Within r²SCAN+SOC, mobile holes (h⁺) in AgHgVO₄ (C2) is found to have a Seebeck coefficient α for a doping density of 1e+18/cm³ at 600 K of 741 μV/K, a Seebeck coefficient α for a doping density of 1e+19/cm³ at 600 K of 542 μV/K, a Seebeck coefficient α for a doping density of 1e+20/cm³ at 600 K of 344 μV/K and a Seebeck coefficient α for a doping density of 1e+21/cm³ at 600 K of 152 μV/K.

Within r²SCAN+SOC, CB electrons in BeCdGe₂As₄ (I4̄) (remark: The undoped crystal's own electrons and holes change the coefficient by 10 μV/K or more up to 10¹⁹ per cm³ at 900 K, and the second set's often at heavier doping and lower temperature too. Those values hang on the gap, and on giving electrons and holes the same relaxation time. r2SCAN usually makes a gap too narrow. HSE06 gives these bands a gap of 0.91 eV) is found to have a Seebeck coefficient α for a doping density of 1e+18/cm³ at 600 K of -460 μV/K, a Seebeck coefficient α for a doping density of 1e+19/cm³ at 600 K of -277 μV/K, a Seebeck coefficient α for a doping density of 1e+20/cm³ at 600 K of -120 μV/K and a Seebeck coefficient α for a doping density of 1e+21/cm³ at 600 K of -72 μV/K.